Calculated properties

| Formula | Space group | System | Method | Remark | Result |
|---|---|---|---|---|---|
| orthorhombic carbon monoxide (CO) | Pnma, #62 | at 1 GPa | HSE06+D3 | - | volume per atom 18.4 Å³ per atom |
| SnTe3 | Cmcm | - | rVV10 | doubtful: it relaxed to a cell whose proportions differ from the given one's by over 8% | volume per atom 33.4 Å³ per atom |
| dimorphite (As4S3) | Pnma | at 0.5 GPa | PBE0 | - | theoretical electronic band gap 3.45 eV |
| Ru2VCr2N5 | R3m | - | mBEEF | doubtful | net magnetic moment μ 0.57 μB per atom |
| rhombohedral titanium telluride Ti2Te3 | R-3, #148 | - | SevenNet-0 (machine-learned potential) | - | enthalpy of formation -0.77 eV/atom |
| IFCl2 | P-1 | - | PET-MAD-S 1.6+D3(BJ) (machine-learned potential) | - | compression modulus 11 GPa |
| tetragonal magnesium hexafluorostannate (MgSnF6) | P4/mmm, #123 | P4/mmm order with 67% unlike pairs | DFT (r2SCAN) | - | crystallographic density D_x 3.437 g/cm3; average nearest-neighbor distance 1.962 Å |
| orthorhombic Cs2CuMnI5Cl | Fmm2, #42 | spins parallel | DFT-PBEsol | - | largest local spin magnetic moment μ_spin 3.557 μB |
| monoclinic ordered CdS0.75Te0.125Se0.125 | Pm, #6 | - | DFT (r2SCAN) | - | volume per atom 27.0 Å³ per atom |
| HfPtS3Te | P3m1 | - | BEEF-vdW | - | volume per atom 25.2 Å³ per atom |
| MgZn3Se4 | Pm | - | hybrid DFT (HSE06) | - | ΔE relative to the Cm ordered structure (42% unlike pairs) -0.850 meV per atom |
| tetragonal Ga7N2P5 | I-4m2, #119 | - | hybrid DFT (HSE06) | - | strong-absorption onset (α = 10 μm⁻¹) 2.704 eV; optical reflectivity at a wavelength of 589 nm 27.28 %; refractive index at 589 nm 3.175; absorption index k at 589 nm 0.182; refractive index at 193 nm 2.363; absorption index k at 193 nm 3.108 |